First-principles data

Crystal, Symmetry, Method, Result
Be3CdSe6Zn2, "P3m1, trigonal", PET-OMat-S (machine-learned potential), "lowest zone-center optical phonon frequency (negative if imaginary) 28.88 cm⁻¹; κ_l,avg (300 K) 5.321 W m-1 K-1; κ_lat ⊥ c at 300 K 6.849 W m-1 K-1; κ_L along the c axis at 300 K 2.264 W m-1 K-1; average κ_L at 300 K (isotopically pure) 5.646 W m-1 K-1"
ordered KLiS0.5Se0.5, "P4mm, tetragonal", BLYP, formation energy -1.45 eV atom⁻¹